formula, space group, functional, result
Tl2ScPaTe4, P2/m, r2SCAN+rVV10, magnitude of the spin contribution to the scandium magnetic moment in the presence of SOC 0.21 Bohr magnetons; magnitude of the spin contribution to the protactinium magnetic moment in the presence of SOC 1.20 Bohr magnetons; total m_s (with SOC) 1.90 μB per formula unit
ZrVAs, "Pnma, No. 62", r²SCAN, V quadrupolar coupling constant C_Q (absolute value) 2.65 MHz; highest V NQR frequency 0.564 MHz; V_zz at the As nucleus -3.20 ×10²¹ V/m²; asymmetry parameter of the electric field gradient at As 0.52; As quadrupolar coupling constant C_Q (absolute value) 24.1 MHz; highest As NQR frequency 12.6 MHz
Cu2AgAu2Al2, "C2/m, No. 12", r²SCAN, bulk modulus B 130 GPa
HfMn2Pt9, "P4/mmm, No. 123", r²SCAN, net magnetic moment μ 0.8 Bohr magnetons per atom